First-principles data

- Zn3SSe2 (I-4m2), +2.4% biaxial strain in the (001) plane: PBEsol+D3 strain-induced change in total energy 5.452 meV/atom, avg. in-plane stress (+ = tension) 1.844 GPa
- Ga2BN2P (Imm2), -1% uniaxial strain along [001]: r²SCAN strain-induced change in total energy 0.921 meV/atom, stress along the uniaxial loading direction (positive for tension) -2.455 GPa
- rhombohedral ordered HgSe₀.₄Te₀.₆ (R3m), +1.5% axial strain along [11̄00] at fixed cross-section: PBEsol strain-induced change in total energy 1.424 meV/atom, stress along the uniaxial loading direction (positive for tension) 0.960 GPa
- rhombohedral Sr₂AsBr (R3̄m), +1.2% biaxial strain parallel to (0001): r²SCAN strain-induced change in total energy 1.972 meV/atom, avg. in-plane stress (+ = tension) 0.782 GPa
- BaCa3Ge8 (R32), -1.5% uniaxial strain along [0001]: PBEsol strain-induced change in total energy 1.361 meV/atom, stress along the uniaxial loading direction (positive for tension) -1.209 GPa
- Ga5AlP2As4 (R3), +1.2% uniaxial strain along [1-100]: r²SCAN strain-induced change in total energy 1.262 meV/atom, stress along the uniaxial loading direction (positive for tension) 1.526 GPa
- tetragonal Ba₂MgS₂Br₂ (I4/mmm), -2% biaxial strain parallel to (100): r²SCAN strain-induced change in total energy 6.079 meV/atom, avg. in-plane stress (+ = tension) -1.725 GPa
- orthorhombic Cu₂HgZrSe₂Te₂ (Fmm2), under biaxial strain of +2% in the (100) plane, other dimensions fixed: LDA strain-induced change in total energy 8.760 meV/atom, avg. in-plane stress (+ = tension) 2.652 GPa
- MgZnSSe (R3m), -2.4% biaxial strain in the (10-10) plane: LDA strain-induced change in total energy 7.611 meV/atom, avg. in-plane stress (+ = tension) -2.281 GPa
- monoclinic PbCdSn₂Te₄ (P2/m), under uniaxial strain of -0.8% in the [001] direction: BEEF-vdW strain-induced change in total energy 0.297 meV/atom, stress along the uniaxial loading direction (positive for tension) -0.326 GPa
- InGa2TeSe2 (P3m1), +2.4% biaxial strain in the (0001) plane: r2SCAN+D3(BJ) strain-induced change in total energy 9.290 meV/atom, avg. in-plane stress (+ = tension) 2.120 GPa
- orthorhombic Rb₃CuI₂ (Immm), +1% biaxial strain parallel to (001): LDA+U strain-induced change in total energy 0.578 meV/atom, avg. in-plane stress (+ = tension) 0.211 GPa
- tetragonal SrCu₂O₂ (I4₁/amd), under uniaxial strain of +1.6% in the [110] direction: rigid-ion Morse (force field) (remark: doubtful: it relaxed to a cell whose proportions differ from the given one's by over 8%) strain-induced change in total energy 0.500 meV/atom, stress along the uniaxial loading direction (positive for tension) 0.738 GPa
- monoclinic Rb₄HClBr₂ (P2/m), under uniaxial strain of -2% in the [001] direction: r²SCAN strain-induced change in total energy 0.682 meV/atom, stress along the uniaxial loading direction (positive for tension) -0.288 GPa
- zinc-blende AlAs (F-43m), +0.75% biaxial strain in the (110) plane: LDA strain-induced change in total energy 1.177 meV/atom, avg. in-plane stress (+ = tension) 1.142 GPa
- YSc5WO12 (P1), +1% biaxial strain in the (001) plane: PET-OMAD-S (machine-learned potential) strain-induced change in total energy 2.006 meV/atom, avg. in-plane stress (+ = tension) 2.724 GPa
- orthorhombic Cd₂HgS₂Te (Imm2), under biaxial strain of +3% in the (010) plane, other dimensions fixed: Stillinger-Weber (force field) strain-induced change in total energy 18.30 meV/atom, avg. in-plane stress (+ = tension) 3.368 GPa
- monoclinic CsPdBr₃ (C2/m), +4.5% biaxial strain parallel to (100): PBEsol strain-induced change in total energy 4.135 meV/atom, avg. in-plane stress (+ = tension) 0.352 GPa
- tetragonal Sr₂CaGaN₃ (P4/mmm), +1.8% [110]/[001] shear strain: SOGGA strain-induced change in total energy 0.590 meV/atom, tangential stress 0.589 GPa
- monoclinic AlGa₃P₂Sb₂ (C2), -3% biaxial strain parallel to (100): r²SCAN strain-induced change in total energy 16.66 meV/atom, avg. in-plane stress (+ = tension) -3.811 GPa
- GaSb-I, +2.4% biaxial strain parallel to (111): optB86b-vdW strain-induced change in total energy 10.27 meV/atom, avg. in-plane stress (+ = tension) 2.330 GPa
- rhombohedral SnS₂ (R3̄m), under uniaxial strain of +3% in the [11̄00] direction: r2SCAN+D3(BJ) strain-induced change in total energy 7.537 meV/atom, stress along the uniaxial loading direction (positive for tension) 3.452 GPa
- trigonal SrCuO₆I (P312), +1.5% axial strain along [11̄00] at fixed cross-section: SevenNet-0+D3(BJ) (machine-learned potential) strain-induced change in total energy 1.427 meV/atom, stress along the uniaxial loading direction (positive for tension) 2.186 GPa
- wurtzite BeO, +2% axial strain along [11̄00] at fixed cross-section: PBEsol strain-induced change in total energy 3.638 meV/atom, stress along the uniaxial loading direction (positive for tension) 8.369 GPa
- A15 V3Ge (Pm-3n), +1.2% shear strain between [001] and [110]: SevenNet-0 (machine-learned potential) strain-induced change in total energy 0.326 meV/atom, tangential stress 0.642 GPa
- beta-Sn (I4₁/amd), under uniaxial strain of -3.6% in the [100] direction: optB86b-vdW (remark: doubtful) strain-induced change in total energy -1.080 meV/atom
- B3N2P (I-4m2), +4.5% uniaxial strain along [100]: LDA strain-induced change in total energy 25.63 meV/atom, stress along the uniaxial loading direction (positive for tension) 23.56 GPa
- cubic ordered Sc₀.₇₅In₀.₂₅N (Pm3̄m), under uniaxial strain of -3% in the [111] direction: MACE-MPA-0+D3(BJ) (machine-learned potential) strain-induced change in total energy 12.12 meV/atom, stress along the uniaxial loading direction (positive for tension) -11.15 GPa
- LiNbO3-type ZnSnO₃ (R3c), under uniaxial strain of +1.5% in the [11̄00] direction: r²SCAN strain-induced change in total energy 1.860 meV/atom, stress along the uniaxial loading direction (positive for tension) 3.523 GPa
- AlB2-type HfB2 (P6/mmm), +1.5% biaxial strain in the (10-10) plane: PET-MAD-S 1.6 (machine-learned potential) strain-induced change in total energy 6.540 meV/atom, avg. in-plane stress (+ = tension) 6.856 GPa
- marcasite-type RuN₂, under uniaxial strain of +3% in the [001] direction: r²SCAN strain-induced change in total energy 9.053 meV/atom, stress along the uniaxial loading direction (positive for tension) 10.55 GPa
- rhombohedral Ag₂TlBiCl₆ (R3), +1% biaxial strain parallel to (0001): PBEsol strain-induced change in total energy 0.461 meV/atom, avg. in-plane stress (+ = tension) 0.274 GPa